GGA-PBEsol run on In4PAsSb2 (space group R3m), -1% biaxial strain in the (0001) plane finished: lattice parameter a = 4.376 Å, c-axis length = 43.73 Å, mass per unit volume = 5.556 g/cm³, average nearest-neighbor distance ⟨dNN⟩ = 2.644 Å, smallest first-neighbour distance of indium = 2.545 Å, maximum first-shell bond length around indium = 2.821 Å